compound & symmetry & system & method & remark & result \\
\hline
gallium zirconium nitride (GaZr3N5) & No. 8 & - & r2SCAN & the magnetic order is undecided & magnetic moment 0.0 μB per atom \\
lithium manganese germanide (Li2MnGe) & No. 139 & (001)-oriented surface & r2SCAN & - & surface energy 0.7 J/m² \\
As1 Fe1 O6 Y1 & No. 14 & - & r2SCAN+U+rVV10 & - & theoretical band gap 0.4 eV \\
ZrPd2Pt & Cmcm & - & r2SCAN & - & volume 16 Å³ per atom \\
Cr2ReO6 & P42/mnm & - & r2SCANh & - & theoretical band gap 1.1 eV \\
B1 O6 Sc1 Si1 Sr1 & No. 14 & - & HSE06 & - & theoretical least direct gap 6.56 eV \\
C1 Hf2 O2 & No. 31 & - & r2SCAN+rVV10 & - & density 10.80 g/cm³; energy above competing phases 70 meV/atom; cohesive energy 8.05 eV/atom; states at Fermi level 0.05 per eV per atom \\
yttrium titanium nitride (YTiN) & No. 113 & - & r2SCAN & - & density 5.09 g/cm³; energy above competing phases 46 meV/atom; cohesive energy 5.87 eV/atom; states at Fermi level 0.41 per eV per atom \\